Simulation summary

According to SevenNet-l3i5+D3(BJ) (machine-learned potential), the gold silver fluoride AuAgF6 (space group P3) (remark: doubtful: it relaxed to a cell whose proportions differ from the given one's by over 8%) has a B0 of 20 GPa.
At the PET-OMat-S (machine-learned potential) level, the barium selenide Ba4Se3 (space group C2/m) (with the lattice vectors of Sr4Se3) shows a B0 of 40 GPa.
At the PBEsol+D3 level, PbCa3O4 (space group Pm-3m) shows a B0 of 114 GPa.
According to SevenNet-l3i5 (machine-learned potential), the Mn-Pd compound Mn5Pd (space group P-62m) has a B0 of 279 GPa.
At the PBEsol level, Ti3ZrC3 (space group Cmcm) (on the lattice of Ti3VC3) shows a B0 of 295 GPa.
According to PET-OMat-S (machine-learned potential), B2 AlNi (space group Pm-3m) has a B0 of 158 GPa. Experiment gives it a bulk modulus of 166 GPa.
At the PBEsol level, the Pt-Ni-Ga compound Pt4Ni4Ga (space group I4/mmm) shows a B0 of 243 GPa.
According to PET-OMat-S (machine-learned potential), Ca8Cu (space group Fm-3m) has a B0 of 18 GPa.